| Compound | Symmetry | Case | Method | Remark | Result |
|---|---|---|---|---|---|
| Ti₃Al (trititanium aluminide) | P6₃/mmc, No. 194 | Sc substituting for Ti, 1 in 18 | rVV10 | doubtful: it includes the strain energy of another functional's geometry | ΔE_sub 0.44 eV |
| Ru₂CaBSi₂ | P4/mmm, No. 123 | - | DFT-PBEsol | - | cell volume per atom 14.7 Å³/atom |